Computed values

Al8Fe4Yb (space group I4/mmm, tetragonal) | r2SCAN | ΔHf -0.35 eV/atom
Np3CeO8 (space group Cmmm, orthorhombic) | r2SCAN | ΔHf -3.70 eV/atom
In2SiSe4 (space group I222) | r2SCAN+rVV10 | ΔHf -0.53 eV/atom
Sc2RbCl6 (space group Fd-3m, cubic) | r2SCAN | ΔHf -2.27 eV/atom
Ti2BiNaO6 (space group P4mm, tetragonal) | r2SCAN | ΔHf -2.59 eV/atom
NiCsBr3 (space group Pm-3m, cubic) | r2SCAN+rVV10 | ΔHf -1.21 eV/atom
HfThTe5 (space group P21/m, monoclinic) | r2SCAN+rVV10 | ΔHf -1.05 eV/atom
SnCdMg (space group F-43m, cubic) | r2SCAN | ΔHf -0.10 eV/atom
Ti2ScB6 (space group P6/mmm, hexagonal) | PBE | ΔHf -1.00 eV/atom
Mn2PbO4 (space group P21/m, monoclinic) | r2SCAN+U+rVV10 | ΔHf -1.76 eV/atom
Na6BiAs (space group P-6m2) | HSE06 | ΔHf -0.45 eV/atom
Ca2TiO4 (space group P21/c) | r2SCANh | ΔHf -3.35 eV/atom
MgAuIn (space group P-62m) | PBE | ΔHf -0.38 eV/atom
HfCu2Li2S4 (space group Pma2, orthorhombic) | PBE | ΔHf -1.00 eV/atom
FeO5S (space group P4/n, tetragonal) | r2SCAN | ΔHf -1.26 eV/atom
CsSbF6 (space group F-43m, cubic) | PBE0 | ΔHf -2.66 eV/atom
PdF4 (space group I41md) | r2SCAN+rVV10 | ΔHf -1.39 eV/atom
CONBr (space group Cmc21, orthorhombic) | HSE06+D3 | ΔHf -0.03 eV/atom
RhO2H (space group Pmn21, orthorhombic) | r2SCAN | ΔHf -1.03 eV/atom
TlPdLu (space group P-62m, hexagonal) | PBE | ΔHf -0.59 eV/atom
Mo7P12O43 (space group C2/m, monoclinic) | r2SCAN+U | ΔHf -2.33 eV/atom
VBaNaO4 (space group P1, triclinic) | r2SCAN+U | ΔHf -2.76 eV/atom
In4BaTe3 (space group I4/mcm, tetragonal) | r2SCAN+rVV10 | ΔHf -0.62 eV/atom
Co2Sc3Ge3 (space group Cmcm, orthorhombic) | PBE | ΔHf -0.74 eV/atom
CoNi2Li3O6 (space group C2/m, monoclinic) | r2SCAN+U | ΔHf -1.53 eV/atom
C15 Ni2Pr | PBE | ΔHf -0.27 eV/atom
Be2MgLiH7 (space group C2, monoclinic) | r2SCAN | ΔHf -0.21 eV/atom
Mo2ZnAgF16 (space group I4/m, tetragonal) | r2SCAN+U | ΔHf -2.31 eV/atom
VYbO4 (space group F-43m, cubic) | r2SCAN | ΔHf -2.82 eV/atom
Fe3BO6 (space group Pnma, orthorhombic) | r2SCAN+U | ΔHf -1.95 eV/atom
Zr4PtGa12 (space group Im-3m) | r2SCAN | ΔHf -0.49 eV/atom
Sn2Mn3Sb (space group Cmcm, orthorhombic) | r2SCAN | ΔHf -0.09 eV/atom